formula	system	method	remark	Gibbs energy of the reactant complex relative to the separated reactants (25 °C) [kJ/mol]	Gibbs energy of the transition state relative to the separated reactants (Si-O forms, H-O forms, Si-H breaks, O-O breaks and 4 H transfers, 25 °C) [kJ/mol]	Gibbs energy of the product complex relative to the separated reactants (25 °C) [kJ/mol]
the aqueous oxidation of the Si-H bond of Si-H on the dimer of a nine-atom cage cut from Si(100) and capped with H (a cluster model of silicon) by H2O2 with HF	3 further explicit waters, etchant at 1 mol/L, its parts already together, one-step oxidation	r²SCAN-D4/SMD//B3LYP-D4	this method missed its lab check	21.7	97.2	-384.3